Computed values

Within mBEEF, Ti₃MoPt intermetallic (Cmcm, No. 63) is found to have a D(E) averaged from about 0.2 eV below to about 0.2 eV above EF of 0.731 states/eV per atom.
Within LDA, kotulskite (palladium monotelluride) is found to have a D(E) averaged from about 0.2 eV below to about 0.2 eV above EF of 0.494 states/eV per atom and a Fermi-surface average of vF of 5.836 10⁵ m/s.